First-principles data

r2SCAN+rVV10 run on unsupported 6-cation-layer Hf0.5Zr0.5O2 (001) slab cleaved from the monoclinic P21/c phase, Hf and Zr planes in alternation, 2×1 cell, bare slab, 1 Mg substituted for Hf and 1 O vacancy per 53 Å² cell, dopants at mid-thickness (remark: not checked against measurements; the k-mesh can miss a band edge) finished: ionisation potential at the surface with the higher vacuum level before doping = 8.12 eV, I_P at the lower-vacuum-level face (pre-doping) = 7.34 eV, χ, face with the higher vacuum level pre-doping = 4.04 eV, E_A at the face with the lower vacuum level prior to doping = 3.27 eV, calculated bandgap energy (counting any surface states) = 4.08 eV
r2SCAN+rVV10 run on free-standing ZrO2 slab (parent phase: polar orthorhombic Pca21, orientation: (001), cation layers: 6), polar c axis, 1×2 supercell, 2 OH⁻ adsorbed on the positive surface and as many H⁺ on the negative, 1 Zn substituting for Zr and 1 O vacancy, all per 53 Å² cell, dopants in the central layers (remark: not checked against measurements; the doped film is only metastable; sensitive to the arrangement of H; the k-mesh can miss a band edge) finished: ionization potential (IP) on the positive-polarization side = 6.51 eV, ionisation energy I of the surface with negative bound charge = 7.12 eV, electron affinity χ of the positively poled surface = 2.57 eV, χ (P⁻ surface) = 3.19 eV, calculated bandgap energy (counting any surface states) = 3.94 eV
one-shot HSE06 on r2SCAN+rVV10 orbitals and geometries run on unsupported 6-cation-layer HfO2 (-111) slab cleaved from the monoclinic P21/c phase, with 2 adsorbed H2O per face in a 44 Å² surface unit cell (remark: this method missed its lab check; sensitive to the arrangement of H; the k-mesh can miss a band edge) finished: ionisation energy I from bulk E_v (mean of top and bottom faces) = 7.24 eV
r2SCAN+rVV10 run on a free-standing (11-20) film of 10 cation layers cut from wurtzite (P63mc) GaN, with 3 H2O taken up on each face per 29 Å² cell (remark: the same calculation in HSE06 missed its lab check; sensitive to the arrangement of H; the k-mesh can miss a band edge) finished: ionisation energy I from bulk E_v (mean of top and bottom faces) = 5.69 eV
one-shot HSE06 on r2SCAN+rVV10 orbitals and geometries run on free-standing (101) slab of tetragonal (P42/nmc) Hf0.5Zr0.5O2 with 6 cation layers, indexed on a 3.6 × 3.6 × 5.2 Å cell, Hf and Zr in alternate planes, 1×2 cell, bare, doped with 1 Si for Hf per 90 Å² cell, dopants in the middle layers (remark: not checked against measurements; the k-mesh can miss a band edge) finished: ionisation potential at the surface with the higher vacuum level before doping = 7.97 eV, I_P at the lower-vacuum-level face (pre-doping) = 7.96 eV, χ, face with the higher vacuum level pre-doping = 2.29 eV, E_A at the face with the lower vacuum level prior to doping = 2.28 eV, calculated bandgap energy (counting any surface states) = 5.68 eV
HSE06 on r2SCAN+rVV10 geometries run on freestanding (100) film of cubic-phase CeO2 (fluorite, space group Fm-3m) with a thickness of 6 cation layers, 1 × (O → 2 F) per face per cell, cell area 29 Å² (remark: this method missed its lab check; the k-mesh can miss a band edge) finished: ionisation energy I from bulk E_v (mean of top and bottom faces) = 8.68 eV
HSE06 on r2SCAN+rVV10 geometries run on free-standing ZrO2 slab (parent phase: polar orthorhombic Pca21, orientation: (011), cation layers: 8), polar axis ∥ c, 1 O removed and 1 NH put in instead at each surface of a 38 Å² cell (remark: not checked against measurements; it may have no barrier to the lower form; sensitive to the arrangement of H; only metastable; the k-mesh can miss a band edge) finished: ionization potential (IP) on the positive-polarization side = 5.64 eV, ionisation energy I of the surface with negative bound charge = 6.81 eV, electron affinity χ of the positively poled surface = 1.57 eV, χ (P⁻ surface) = 2.74 eV, calculated bandgap energy (counting any surface states) = 4.07 eV
r2SCAN+rVV10 run on free-standing Hf0.5Zr0.5O2 slab (parent phase: polar orthorhombic Pca21, orientation: (010), cation layers: 6), spontaneous polarization along c, alternate-plane Hf/Zr ordering, 2×1 surface cell, unterminated, 2 Gd_Hf and 1 V_O in a 53 Å² cell, dopants in the central cation layers (remark: not checked against measurements; the doped film is only metastable; the k-mesh can miss a band edge; 4f levels left out) finished: depth of the valence band maximum below the higher of the two surface vacuum levels = 8.08 eV, ionisation energy on the lower-vacuum-level side = 7.97 eV, electron affinity (EA) at the higher-vacuum-level face = 4.46 eV, electron affinity of the surface with the lower vacuum level = 4.36 eV, calculated bandgap energy (counting any surface states) = 3.61 eV
one-shot HSE06 on r2SCAN+rVV10 orbitals and geometries run on a free-standing (001) film of 6 cation layers cut from polar orthorhombic (Pca21) Hf0.5Zr0.5O2, polar axis c, Hf and Zr in alternate planes, 1×2 cell, with 2 × (OH⁻ added on the positive face and H⁺ added on the negative face), doped with 2 Lu for Hf and 1 O vacancy per 53 Å² cell, dopants in the outermost cation layer at the polarization's negative face (remark: not checked against measurements; sensitive to the arrangement of H; the k-mesh can miss a band edge; 4f levels left out) finished: ionization potential (IP) on the positive-polarization side = 7.44 eV, ionisation energy I of the surface with negative bound charge = 6.42 eV, electron affinity χ of the positively poled surface = 2.45 eV, χ (P⁻ surface) = 1.43 eV, calculated bandgap energy (counting any surface states) = 4.99 eV
one-shot HSE06 on r2SCAN+rVV10 orbitals and geometries run on free-standing Hf0.5Zr0.5O2 slab (parent phase: polar orthorhombic Pca21, orientation: (111), cation layers: 10), polar axis along c, alternating Hf and Zr planes, 4 H2O adsorbed on each surface and 1 H⁺ transferred from the positive to the negative surface per 45 Å² cell (remark: not checked against measurements; some molecules are loosely bound and turn easily; sensitive to the arrangement of H; the k-mesh can miss a band edge) finished: ionization potential (IP) on the positive-polarization side = 6.50 eV, ionisation energy I of the surface with negative bound charge = 5.65 eV, electron affinity χ of the positively poled surface = 1.36 eV, χ (P⁻ surface) = 0.51 eV, calculated bandgap energy (counting any surface states) = 5.14 eV
r2SCAN+rVV10 run on isolated slab of 10 cation layers cleaved from bulk rutile TiO2 (P42/mnm) along the (001) plane, 2×2, N-substituted faces, 2 × (2 N in place of 3 O) on each side per 84 Å² cell (remark: not checked against measurements; the k-mesh can miss a band edge) finished: depth of the valence band maximum below the higher of the two surface vacuum levels = 5.93 eV, ionisation energy on the lower-vacuum-level side = 5.51 eV, electron affinity (EA) at the higher-vacuum-level face = 4.04 eV, electron affinity of the surface with the lower vacuum level = 3.62 eV, calculated bandgap energy (counting any surface states) = 1.88 eV
one-shot HSE06 on r2SCAN+rVV10 orbitals and geometries run on unsupported 6-cation-layer Hf0.5Zr0.5O2 (-111) slab cleaved from the monoclinic P21/c phase, Hf/Zr alternating planes, non-passivated, 2 Nd_Hf and 1 V_O in each 44 Å² cell, dopants placed in the outermost cation layer (remark: not checked against measurements; the k-mesh can miss a band edge; 4f levels left out) finished: ionisation potential of the dopant-side surface = 6.21 eV, ionisation energy of the far face = 7.59 eV, electron affinity (E_vac − E_C), near-dopant face = 1.38 eV, electron affinity (EA) at the face farther from the dopants = 2.76 eV, calculated bandgap energy (counting any surface states) = 4.83 eV